First-principles data

When the reaction Mo(PhEt)2* → Mo(PhEt)* + PhEt* on Mo(110) precovered with 4.6 H per nm² (1.75 nm² cell, PhEt: ethylbenzene) is calculated with r2SCAN+rVV10//rev-vdW-DF2 (remark: the same calculation in rev-vdW-DF2 missed its lab check on clean surfaces' barriers; the path may rise further; any barrier to entering the layer is left out; only an estimate, as no saddle converged), the apparent activation barrier, referenced to the gas-phase reactant is -1.18 eV.
When the reaction Ru(EtCp)2* → Ru(EtCp)* + (EtCp)* on Ru(10-15) precovered with 1.2 (EtCp) per nm² (1.69 nm² cell) is calculated with optB88-vdW//rev-vdW-DF2 (remark: the same calculation in rev-vdW-DF2 missed its lab check on clean surfaces' barriers), the apparent activation barrier, referenced to the gas-phase reactant is -2.28 eV and the transition-state energy relative to that on the clean surface, both referenced to the gas phase is 0.58 eV.